Computed values

Co$_{2}$Ni$_{8}$Rh (space group #12) by DFT-r2SCAN → net magnetization 1.03 T, electron spin polarisation at ε$_{F}$ -71 %
SrHgNpBr6 (space group P312, No. 149) by r2SCAN+rVV10 → net magnetization 0.099 T
Fe9Ge (space group C2/m) by DFT-r2SCAN → net magnetization 2.26 T, electron spin polarisation at ε$_{F}$ -18 %
Y$_{7}$Au$_{2}$S$_{2}$ (space group #44) by DFT-r2SCAN → net magnetization 0.13 T, electron spin polarisation at ε$_{F}$ 25 %
Ca$_{4}$Y$_{2}$Al$_{7}$Cr$_{2}$SiO$_{24}$ (space group #1) by r2SCAN+U → net magnetization 0.080 T
CoPtGe (space group #11) by DFT-r2SCAN → net magnetization 0.40 T, electron spin polarisation at ε$_{F}$ -46 %
Ba$_{3}$YTi$_{2}$O$_{9}$ (space group #164) by DFT-r2SCAN → net magnetization 0.055 T, electron spin polarisation at ε$_{F}$ -99 %
Cs$_{4}$La$_{3}$NpS$_{8}$ (space group #166) by r2SCAN+rVV10 → net magnetization 0.092 T
Na2CePuBr8 (space group P2/m) by r2SCAN+U → net magnetization 0.17 T
Cs2Co(SO4)2·6H2O (space group P21/c) by r2SCAN+U → net magnetization 0.096 T
Co$_{2}$Pd$_{2}$O$_{7}$ (space group #227) by r2SCAN+U → net magnetization 0.42 T, electron spin polarisation at ε$_{F}$ 100 %
Mn$_{2}$NbV$_{3}$O$_{12}$ (space group #6) by r2SCAN+U → net magnetization 0.56 T
CsMnF$_{4}$·2H$_{2}$O (space group #15) by r2SCAN+U → net magnetization 0.30 T
Zr$_{2}$NiGa$_{2}$ (space group #12) by DFT-r2SCAN → net magnetization 0.067 T, electron spin polarisation at ε$_{F}$ -26 %
Cs3WBr8 (space group Cmc21) by r2SCAN+U+rVV10 → net magnetization 0.026 T
MgV$_{6}$O$_{15}$ (space group #1) by r2SCAN+U → net magnetization 0.040 T, electron spin polarisation at ε$_{F}$ 2 %
LiNiAmF6 (space group P-31c) by r2SCAN+U → net magnetization 0.40 T
Y$_{2}$Ge (space group #189) by DFT-r2SCAN → net magnetization 0.30 T, electron spin polarisation at ε$_{F}$ 80 %
BaMgTiF7 (space group P21/c) by r2SCAN+U → net magnetization 0.088 T
Na$_{2}$IrBr$_{6}$ (space group #162) by r2SCAN+rVV10 → net magnetization 0.045 T, electron spin polarisation at ε$_{F}$ -96 %
La$_{5}$AuSn$_{3}$ (space group #193) by DFT-r2SCAN → net magnetization 0.077 T, electron spin polarisation at ε$_{F}$ 68 %
RbLi6NpO6 (space group R-3m, No. 166) by r2SCAN+U → net magnetization 0.15 T
Fe3Rh2 (space group R-3m) by DFT-r2SCAN → net magnetization 2.01 T, electron spin polarisation at ε$_{F}$ -50 %; vs experiment: Fe0.6Rh0.4 (alloy): saturation moment per atom 2.26 μB (0 K)
Cs$_{2}$PaBr$_{2}$Cl$_{4}$ (space group #12) by r2SCAN+rVV10 → net magnetization 0.038 T